First-principles data

At the r²SCAN level, diffusion of the C$_\text{O}$-V$_\text{O}$ complex in bixbyite yttrium sesquioxide (path: the lowest for long-range travel, charge 0) (remark: a rival form or path lies close; not checked against measurements) shows a migration barrier at a hydrostatic volume change of -1.5% of 2.711 eV, a migration barrier at a hydrostatic volume change of +1.5% of 2.449 eV, a migration barrier at -2% biaxial strain in the (001) plane in the most favourable orientation of 2.814 eV, a migration barrier at +2% biaxial strain in the (001) plane in the most favourable orientation of 2.293 eV, a migration barrier at -1% strain under uniaxial stress along [110] in the most favourable orientation of 2.677 eV and a migration barrier at +1% strain under uniaxial stress along [110] in the most favourable orientation of 2.518 eV.

According to r²SCAN, Pd hopping between interstitial positions in polar orthorhombic hafnium(IV) oxide (space group Pca2$_1$) (path: the lowest for long-range travel along one line, charge +2) (remark: a rival form or path lies close; not checked against measurements) has a migration barrier at a hydrostatic volume change of -1.5% of 2.220 eV, a migration barrier at a hydrostatic volume change of +1.5% of 1.990 eV, a migration barrier at -2% biaxial strain in the (001) plane of 2.266 eV, a migration barrier at +2% biaxial strain in the (001) plane of 1.998 eV, a migration barrier at -1% strain under uniaxial stress along [100] of 2.143 eV and a migration barrier at +1% strain under uniaxial stress along [100] of 2.076 eV.

At the r²SCAN level, diffusion of the Sc$_\text{Ga}$-V$_\text{Ga}$ complex in beta-gallium sesquioxide (path: the lowest for long-range travel along one line, charge -3) (remark: depends on the cell's size; a rival form or path lies close; not checked against measurements) shows a migration barrier at a hydrostatic volume change of -1.5% of 1.987 eV, a migration barrier at a hydrostatic volume change of +1.5% of 1.853 eV, a migration barrier at -2% biaxial strain in the (001) plane of 1.733 eV, a migration barrier at +2% biaxial strain in the (001) plane of 2.037 eV, a migration barrier at -1% strain under uniaxial stress along [100] of 1.833 eV and a migration barrier at +1% strain under uniaxial stress along [100] of 2.007 eV.

At the r²SCAN level, Pd hopping between interstitial positions in germanium-I (path: the lowest for long-range travel, charge 0) (remark: this method missed its lab check) shows a migration barrier at a hydrostatic volume change of -1.5% of 0.075 eV, a migration barrier at a hydrostatic volume change of +1.5% of 0.114 eV, a migration barrier at -2% biaxial strain in the (001) plane in the most favourable orientation of 0.050 eV, a migration barrier at +2% biaxial strain in the (001) plane in the most favourable orientation of 0.116 eV, a migration barrier at -1% strain under uniaxial stress along [110] in the most favourable orientation of 0.080 eV and a migration barrier at +1% strain under uniaxial stress along [110] in the most favourable orientation of 0.097 eV.